First-principles data

We ran RPBE on r²SCAN geometries on one impact of a neutral 25 eV Ar atom on reconstructed amorphous Al2O3 with F (incidence 0° from the normal, target 0.1 Å from the outermost atom, F, straight path 0.07 Å from F elevated 1.3 Å above the top and 0.98 Å from Al at the top, T_slab = 0 K, at the projectile's maximum-force instant) (remark: not checked against measurements; one trajectory, not a mean; a learned potential made the glass) and found that its system potential energy measured from that of the unperturbed target and the free projectile is 10.33 eV.